Calculated properties

hydrogenated amorphous silicon (a-Si:H) containing 10% hydrogen (H12Si108 supercell), reaction Si-H + H2O → Si-OH + H2 of one molecule with one Si-H bond, at one 1.49 Å bond picked as typical, with the attacked Si bonded to H at 1.49, H at 1.49, Si at 2.30 and Si at 2.30 Å, and the leaving H to 1 Si | rev-vdW-DF2 on r²SCAN+rVV10 geometries (remark: barely checked against measurements; a learned potential made the glass; some cells of the glass have a lower form; probably about 0.2 eV too low, to judge by coupled cluster on molecules) | energy of the transition state with respect to the separated reactants (free molecule and glass) 1.64 eV
clean Ru(0001) surface, reaction Ru(C6H6)(chd) → Ru(chd)* + C6H6* (Ru(C6H6)(chd) = (benzene)(1,3-cyclohexadiene)ruthenium) at a full inhibitor layer of (dimethylamino)trimethylsilane (bound by SiMe3(NMe2) → SiC5H14N* + ½ H2; 1.9 per nm²), 1.57 nm² cell | rev-vdW-DF2//r²SCAN+rVV10 (remark: not checked against measurements; from a constrained structure, not a true saddle; the inhibitors move aside, over an unknown barrier; the top may be a constrained point on the way into the layer) | TS energy relative to separated reactants 0.29 eV | transition-state destabilization by the inhibitor (positive if raised), inhibited minus uninhibited surface at their respective best sites 2.84 eV
methylated amorphous SiO2 with 2.8 Si-CH3/nm² and 1.4 OH/nm² (model of SiOCH), reaction [C2H3O2]* + Ru(acac)3 → acac* + [C2H3O2]Ru(acac)2 (Ru(acac)3 = tris(acetylacetonato)ruthenium) at a full inhibitor layer of acetic acid (bound by AcOH + OH* → C2H3O2* + H2O; 0.7 per nm²), 1.45 nm² cell | optB88-vdW//r²SCAN+rVV10 (remark: not checked against measurements; a higher saddle may lie on the way; an unconfirmed saddle; one patch of a glass that a learned potential made; the slab may have a lower form) | TS energy relative to separated reactants 1.07 eV
clean W(110) surface, reaction HfCp(NMe2)3 → C11H22HfN3* + H* (by C-H scission; HfCp(NMe2)3 = (cyclopentadienyl)tris(dimethylamido)hafnium) at a full inhibitor layer of N,N-dimethylaniline (bound by PhNMe2 → C8H10N* + ½ H2; 2.0 per nm²), less one molecule per cell,, 1.48 nm² cell | rev-vdW-DF2//r²SCAN+rVV10 (remark: not checked against measurements) | TS energy relative to separated reactants -1.22 eV | ΔE‡ (from the adsorbed state) 0.56 eV | transition-state destabilization by the inhibitor (positive if raised), inhibited minus uninhibited surface at their respective best sites 1.45 eV | energy of the adsorbed products relative to the separated reactants -2.33 eV